First-principles data

Within HSE06+D3, PtSe2 (space group C2/m) is found to have a calculated energy band gap of 0.43 eV. Experimentally, PtSe2 (1T, P-3m1) has a band gap of 0.62 eV (film, bilayer, scanning tunneling spectroscopy).